r²SCAN+U+rVV10 run on roubaultite (Cu2U3O8(CO3)2(OH)2·4H2O) finished: hydrogen 1s occupation number per atom = 0.3, mean energy of the filled hydrogen 1s states measured from the valence band edge = -7.05 eV, carbon 2p occupation number per atom = 1.4, mean energy of the filled carbon 2p states measured from the valence band edge = -6.24 eV, oxygen 2p occupation number per atom = 4.7, mean energy of the filled oxygen 2p states measured from the valence band edge = -3.14 eV